Within BEEF-vdW, a Liᵢ⁰ center in KB₂SbO₆ [R-3] (40-atom supercell) is found to have a total magnetic moment per cell of 1 Bohr magnetons and a largest on-site spin moment of 0.261 Bohr magnetons.

Sb substituting for Ti in TiGeO4 [P2/c] (1 in 4) was studied in HSE06 hybrid DFT (remark: doubtful), where its total magnetic moment per cell equals 0.000 Bohr magnetons and its largest on-site spin moment equals 0.000 Bohr magnetons.

Within DFT (PBEsol), a Sb_Ca center in Ca₄LiB₃N₆ [Im-3m] (x_Sb = 12.5%) (remark: doubtful) is found to have a total magnetic moment per cell of 0.110 Bohr magnetons and a largest on-site spin moment of 0.020 Bohr magnetons.

A Cu_Si center (6-fold site) in benitoite-type BaSi₄O₉ (1 out of 8) was studied in AM05, where its total magnetic moment per cell equals 1 Bohr magnetons and its largest on-site spin moment equals 0.474 Bohr magnetons.

Within r2SCAN meta-GGA, P substituting for S in CaPd3S4 [Pm-3n] (1 in 16) is found to have a total magnetic moment per cell of 0.926 Bohr magnetons and a largest on-site spin moment of 0.352 Bohr magnetons.

A Zn_Al center (next to 3 P and 1 Sb) in AlGa₃P₃Sb [P3m1] (1 out of 6) was studied in DFT (PBEsol) (remark: doubtful), where its total magnetic moment per cell equals 0.242 Bohr magnetons and its largest on-site spin moment equals 0.030 Bohr magnetons.

A Luᵢ⁰ center in Lu₂O₂Se (lutetium oxyselenide) [P6₃/mmc] (30-atom supercell) was studied in r²SCAN+D3(BJ), where its total magnetic moment per cell equals 1 Bohr magnetons and its largest on-site spin moment equals 0.024 Bohr magnetons.

A neutral Ni-on-Br antisite in FrNiBr3 [P63/mmc] (30-atom cell) was studied in HLE16, where its total magnetic moment per cell equals 11 Bohr magnetons and its largest on-site spin moment equals 1.276 Bohr magnetons.

Within rev-vdW-DF2, a Ta_Cd center in stannite CdCu₂SiTe₄ (x_Ta = 20%) (remark: doubtful) is found to have a total magnetic moment per cell of 0.498 Bohr magnetons and a largest on-site spin moment of 0.313 Bohr magnetons.

A Zr_Na⁰ center in Na₂ZrF₆ (sodium hexafluorozirconate) [P-31m] (27-atom supercell) was studied in r²SCAN+D3(BJ)-ATM, where its total magnetic moment per cell equals 3 Bohr magnetons and its largest on-site spin moment equals 0.799 Bohr magnetons.

A Ni_Co center in Co₂Pt₂SiGe [P4mm] (x_Ni = 25%) was studied in r2SCAN meta-GGA (remark: doubtful), where its total magnetic moment per cell equals 0.091 Bohr magnetons and its largest on-site spin moment equals 0.043 Bohr magnetons.

Within r²SCAN+D3(BJ), Mn substituting for Cu in CuAsSe2 [Pnma] (6.25% Mn) (remark: doubtful: the moment doesn't fit the electron count, so bands are partly filled on this k-mesh) is found to have a total magnetic moment per cell of 5 Bohr magnetons and a largest on-site spin moment of 4.287 Bohr magnetons.

A neutral O vacancy in MoOBr4 [I4] (30-atom cell) was studied in r²SCAN+rVV10, where its total magnetic moment per cell equals 2 Bohr magnetons and its largest on-site spin moment equals 0.682 Bohr magnetons.

Within rVV10, a V_Ti⁰ center in TiN₃Cl₃ [P-1] (28-atom supercell) is found to have a total magnetic moment per cell of 2 Bohr magnetons and a largest on-site spin moment of 0.401 Bohr magnetons.

Within r2SCAN meta-GGA, a V_Cd⁰ center (next to 1 S and 3 Se) in Zn₃Cd₂S₃Se₂ [Cm] (30-atom supercell) (remark: doubtful: the moment doesn't fit the electron count, so bands are partly filled on this k-mesh) is found to have a total magnetic moment per cell of 0.901 Bohr magnetons and a largest on-site spin moment of 0.116 Bohr magnetons.

Ge substituting for P in Na3MgHP2O8 [P-1] (1 in 6) was studied in BEEF-vdW, where its total magnetic moment per cell equals 1 Bohr magnetons and its largest on-site spin moment equals 0.534 Bohr magnetons.

Within r²SCAN+rVV10, a Cl_O center in melilite-type MnSr₂Ge₂OS₆ (1 out of 4) (remark: not the ground state) is found to have a total magnetic moment per cell of 19 Bohr magnetons and a largest on-site spin moment of 4.259 Bohr magnetons.

Within r²SCAN+D3(BJ)-ATM, a Zr_Lu⁰ center (site 1 of 2) in Zr₃Lu₄O₁₂ [P-1] (38-atom supercell) is found to have a total magnetic moment per cell of 1 Bohr magnetons and a largest on-site spin moment of 0.263 Bohr magnetons.

A Te_I⁰ center in BiTeO₃I [P2₁/c] (24-atom supercell) was studied in DFT-LDA, where its total magnetic moment per cell equals 1.001 Bohr magnetons and its largest on-site spin moment equals 0.398 Bohr magnetons.

Within DFT (PBEsol), an In_Ge center in Ba₃GeO₅ [P-43m] (1 out of 4) is found to have a total magnetic moment per cell of 1 Bohr magnetons and a largest on-site spin moment of 0.239 Bohr magnetons.

A V_Mg⁰ center in HfIn₂MgO₆ [R3] (40-atom supercell) was studied in optB86b-vdW, where its total magnetic moment per cell equals 2 Bohr magnetons and its largest on-site spin moment equals 0.279 Bohr magnetons.

A Bi_Se center (next to 4 Cd) in HgCd₇S₆Se₂ [P3m1] (1 out of 6) was studied in DFT (PBEsol) (remark: doubtful: the moment doesn't fit the electron count, so bands are partly filled on this k-mesh), where its total magnetic moment per cell equals 0.736 Bohr magnetons and its largest on-site spin moment equals 0.195 Bohr magnetons.

A V_Sn⁰ center in HgSnCs₂Br₆ [Fm-3m] (40-atom supercell) was studied in HSE06+SOC (remark: doubtful), where its total magnetic moment per cell equals 1.987 Bohr magnetons.

Within N12, a neutral H vacancy in NaCaIrH6 [F-43m] (72-atom cell) is found to have a total magnetic moment per cell of 0.960 Bohr magnetons and a largest on-site spin moment of 0.310 Bohr magnetons.

Er substituting for In in InGaZnO4 [R3m] (1 in 4) was studied in DFT (PBEsol), where its total magnetic moment per cell equals 3 Bohr magnetons and its largest on-site spin moment equals 2.833 Bohr magnetons.

An O_Cl center (6-fold site) in Tl₅Cl₃Br₂ [C2/m] (x_O = 16.7%) was studied in DFT-LDA, where its total magnetic moment per cell equals 0.989 Bohr magnetons and its largest on-site spin moment equals 0.313 Bohr magnetons.

A Br_O center in rock salt strontium oxide [Fm-3m] (1 out of 16) was studied in optPBE-vdW (remark: doubtful: the moment doesn't fit the electron count, so bands are partly filled on this k-mesh), where its total magnetic moment per cell equals 0.776 Bohr magnetons and its largest on-site spin moment equals 0.021 Bohr magnetons.

A Na_Ba center (site 2 of 3) in Ta₂Ba₄O₉ [P6₃/m] (1 out of 8) was studied in r2SCAN meta-GGA (remark: doubtful), where its total magnetic moment per cell equals 1 Bohr magnetons and its largest on-site spin moment equals 0.106 Bohr magnetons.

Within SOGGA, a Bi_S center (site 4 of 5) in Zn₇MgS₅Te₃ [Cm] (1 out of 10) (remark: doubtful: the moment doesn't fit the electron count, so bands are partly filled on this k-mesh) is found to have a total magnetic moment per cell of 0.779 Bohr magnetons and a largest on-site spin moment of 0.187 Bohr magnetons.

A V_Cd⁰ center (site 2 of 2) in Zn₄Cd₂MgO₇ [Cm] (42-atom supercell) was studied in r2SCAN meta-GGA, where its total magnetic moment per cell equals 2 Bohr magnetons and its largest on-site spin moment equals 0.105 Bohr magnetons.

Within r²SCAN+rVV10, a Mo_Mn center in AlRuMnTi [F-43m] (1 out of 8) (remark: doubtful) is found to have a total magnetic moment per cell of 22.33 Bohr magnetons.

A neutral Na vacancy (site 1 of 3) in Na2SO3 [P-3] (36-atom cell) was studied in DFT-LDA, where its total magnetic moment per cell equals 0.998 Bohr magnetons and its largest on-site spin moment equals 0.056 Bohr magnetons.